V3CrO8 (Cmmm), Ta_V center (site 2 of 2), 1/6 substitution / GGA-PBEsol / cell parameter a: 6.415 Å / unit cell dimension b: 6.428 Å / cell parameter along the c axis: 5.729 Å / average distance from the dopant site to its 6 nearest neighbors: 1.971 Å / per-atom volume change ΔV/V_0: 2.996 %
SrLa (P-6m2) / GGA-PBEsol (remark: without LO-TO splitting) / highest phonon wavenumber at q = 0 (without LO–TO splitting): 107 cm^-1